Simulation summary

- C9H11AlN2 [C2/m]: r²SCAN+rVV10 hole eff. mass (b direction) 1.5 m_0, hole effective mass along a* 1.9 m_0, hole effective mass along the c axis 3.7 m_0
- Hf8Rh2O [C2/m]: r²SCAN lightness in the CIE L*a*b* color space 78, a* coordinate in CIELAB color space 0.00, b* 4, C* value in CIELAB color space 4
- CsPbScF6 [P312]: r²SCAN valence-band hole effective mass within the ab plane 5.5 m_0
- ThCu4Al8 [I4/mmm]: r²SCAN reflectance at 450 nm 66 %, reflectance at 550 nm 66 %, reflectance at 633 nm 67 %, reflectance at 650 nm 68 %
- Zr5In2C3 [R-3m]: r²SCAN bulk modulus B_0 138 GPa
- KMgAsO4·6H2O [Pmn21]: r²SCAN+rVV10 Mg NQCC (absolute value) 2.48 MHz, highest zero-field quadrupole resonance frequency of the Mg nuclei 0.705 MHz, V_zz at the As nucleus -1.48 ×10²¹ V/m², EFG asymmetry parameter η at the As site 0.38, As NQCC (absolute value) 11.1 MHz, highest zero-field quadrupole resonance frequency of the As nuclei 5.69 MHz
- ScPt2Zn2Ga2 [R-3m]: r²SCAN (remark: metallic, and in good metals electrons carry most of the heat) κ_e (Wiedemann–Franz, 300 K) 44 W m⁻¹ K⁻¹, bulk-to-shear modulus ratio 4.35, longitudinal speed of sound 4.13 km s⁻¹, transverse wave speed c_T 1.73 km s⁻¹, mean acoustic wave velocity 1.96 km s⁻¹, Debye temperature (Θ_D) 230 K, lower limit of lattice thermal conductivity 0.66 W m⁻¹ K⁻¹
- MgGa2Se2S2 [R-3m]: r²SCAN+rVV10 Bader volume averaged over Mg sites 5.6 Å³, Bader volume averaged over Ga sites 13.9 Å³, Bader volume averaged over Se sites 32.7 Å³, Bader volume averaged over S sites 29.3 Å³
- La12MgNi6 [Im-3]: r²SCAN EFG asymmetry parameter η at the Ni site 0.49, Ni NQCC (absolute value) 26.3 MHz, highest zero-field quadrupole resonance frequency of the Ni nuclei 13.7 MHz
- Tl4PbPu3O12 [Im-3m]: r²SCAN μ_0M_s 0.21 T
- Bi2AlCrO6 [R3]: r²SCAN+U Cr NQCC (absolute value) 1.60 MHz, highest zero-field quadrupole resonance frequency of the Cr nuclei 0.801 MHz
- MnSb3(PO4)4 [Pm]: r²SCAN+U μ_0M_s 0.16 T, spin polarization at the Fermi level 64 %